Task: estimate the AM05 result for the Ge_P defect in Na4HgP2 (R-3m, No. 166) (1-in-8 replacement) (remark: doubtful: the moment doesn't fit the electron count, so bands are partly filled on this k-mesh).
Answer: net spin moment of the cell 0.778 μB and largest spin moment on one atom 0.344 μB

Q: What does DFT (LDA) give for the Se_Br defect in Rb3Cl2Br (P-6m2, No. 187) (1-in-4 replacement)?
A: The net spin moment of the cell is 1 μB and the largest spin moment on one atom is 0.880 μB.

Task: estimate the DFT (LDA) result for the neutral V_Si defect (site 1 of 2) in ordered Ge0.25Si0.75O2 (Cmmm, No. 65) (24-atom supercell) (remark: doubtful: the moment doesn't fit the electron count, so bands are partly filled on this k-mesh).
Answer: net spin moment of the cell 3.642 μB and largest spin moment on one atom 0.475 μB

Task: estimate the DFT (LDA) result for Sn substituting for Ga (site 2 of 2) in In2Ga2Se3Te (P3m1) (1 in 8) (remark: doubtful: the moment doesn't fit the electron count, so bands are partly filled on this k-mesh).
Answer: net spin moment of the cell 0.548 μB and largest spin moment on one atom 0.110 μB

Q: What does DFT-r2SCAN give for the neutral V_As defect (next to 3 Al and 1 Ga) in GaAl2As3 (P3m1, No. 156) (24-atom supercell) (remark: doubtful: the moment doesn't fit the electron count, so bands are partly filled on this k-mesh)?
A: The net spin moment of the cell is 0.888 μB and the largest spin moment on one atom is 0.058 μB.

Q: What does DFT-PBEsol give for the neutral V_Cu defect in PtCuNi (F-43m, No. 216) (24-atom supercell)?
A: The net spin moment of the cell is 7.733 μB and the largest spin moment on one atom is 0.744 μB.

Q: What does DFT-r2SCAN give for Ge substituting for N in AlN (F-43m) (1 in 16)?
A: The net spin moment of the cell is 0.999 μB and the largest spin moment on one atom is 0.301 μB.

Q: What does DFT-PBE give for the Al_Si defect in titanium orthosilicate (F-43m, No. 216) (with 25% aluminum)?
A: The net spin moment of the cell is 0.995 μB and the largest spin moment on one atom is 0.083 μB.